Calculated properties

Crystal	Symmetry	System	Method	Result
(130)-oriented Zr3AsO surface	Cmcm	slab: large	RPBE	H adsorption energy (RPBE) -0.997 eV
Li4PdSn	Cmcm	(021) surface	RPBE	H adsorption energy (RPBE) 0.06 eV; S adsorption energy (RPBE) -1.51 eV; hydrogen adsorption energy minus sulfur adsorption energy calculated with the RPBE functional 1.58 eV
V5Se8	C2/m	(11-1) surface	RPBE	H adsorption energy (RPBE) 0.55 eV; Cl adsorption energy (RPBE) -0.28 eV; hydrogen adsorption energy minus chlorine adsorption energy calculated with the RPBE functional 0.83 eV
Cu2ZrSn	Fm-3m	(111) surface, slab: large	RPBE	H adsorption energy (RPBE) -0.40 eV; O adsorption energy (RPBE) -0.76 eV; hydrogen adsorption energy minus oxygen adsorption energy calculated with the RPBE functional 0.36 eV